DFT results

At the r2SCAN level, interstitial C in alpha-quartz SiO2 (space group P3221) (charge 0, atom: O with 1 C at 1.24 Å, part of the defect) shows a net Bader charge on O in the ground state of -1.09 e and a Bader charge difference Δq of O (defective minus pristine crystal) of 0.53 e.